Computed values

1. Cd₃ZnS₄ (space group P3m1), point defect Ga_Zn (site 1 of 2), 1 out of 6: HSE06 hybrid DFT calculated electronic gap between occupied and empty levels 0.000 eV